HSE06 on r2SCAN geometries gives an H atom (neighbours In at 1.75 Å (which has 3 O); nearest O at 2.97 and 2.97 Å) at an O vacancy holding one H (charge 0; as H on metal; the missing O was bonded to 2 In and 2 Zn; nearest metals In at 2.1 Å, Zn at 2.4 Å, In at 2.4 Å, Zn at 2.6 Å and Ga at 4.1 Å) in amorphous InGaZnO4 of low density (5.24 g/cm³) (remark: not checked against measurements; a learned potential made the glass; this form is never the stable one in HSE06) a ¹H isotropic hyperfine coupling constant of 12.6 MHz, a principal hyperfine parameter Aii of ¹H (smallest in magnitude) of 6.3 MHz, a principal hyperfine parameter Aii of ¹H (second largest in magnitude) of 6.9 MHz and a ¹H hyperfine coupling tensor principal component (largest in magnitude) of 24.5 MHz.